Computed values

- Ir3 Os3 W2(001) surface [#11]: RPBE adsorption energy of intact N<sub>2</sub> (RPBE) -0.20 eV
- B2 Ce1 Co3(10-11) surface [#191]: RPBE adsorption energy of intact N<sub>2</sub> (RPBE) -0.96 eV
- zirconium monoarsenide (ZrAs) [#160], (01-12)-oriented surface: RPBE adsorption energy of intact N<sub>2</sub> (RPBE) -0.88 eV
- Ca1 Mg4 Zn1(10-10) surface [#187]: RPBE adsorption energy of intact N<sub>2</sub> (RPBE) -0.21 eV
- B1 Ni1 Rh2 Y1(100) surface [#123]: RPBE adsorption energy of intact N<sub>2</sub> (RPBE) -0.61 eV
- Os3 Sm2 Zn1(0001) surface [#194]: RPBE adsorption energy of intact N<sub>2</sub> (RPBE) -0.40 eV
- Co1 Ga1 Lu1(101) surface [#62]: RPBE adsorption energy of intact N<sub>2</sub> (RPBE) -1.02 eV
- La4InTe3 [Pm-3m], (100) surface: RPBE adsorption energy of intact N<sub>2</sub> (RPBE) -0.72 eV
- trimolybdenum phosphide (Mo<sub>3</sub>P) [#121], (110)-oriented surface: RPBE adsorption energy of intact N<sub>2</sub> (RPBE) -0.51 eV
- Ba12 Bi5 Ni2 Te1(10-1) surface [#6]: RPBE adsorption energy of intact N<sub>2</sub> (RPBE) -0.72 eV
- Mn1 Mo1 P1(11-21) surface [#189]: RPBE adsorption energy of intact N<sub>2</sub> (RPBE) -0.32 eV
- La1 Ni1 Zn1(101) surface [#62]: RPBE adsorption energy of intact N<sub>2</sub> (RPBE) -0.51 eV
- Ca2Ir2Al [C2/c], (11-1) surface: RPBE adsorption energy of intact N<sub>2</sub> (RPBE) -0.81 eV
- La4Bi2O [I4/mmm], (001) surface: RPBE adsorption energy of intact N<sub>2</sub> (RPBE) -0.27 eV
- Ga1 La3 O1(100) surface [#221]: RPBE adsorption energy of intact N<sub>2</sub> (RPBE) -1.85 eV
- Ce1 Fe4 Si4 Th3(001) surface [#99]: RPBE adsorption energy of intact N<sub>2</sub> (RPBE) -0.26 eV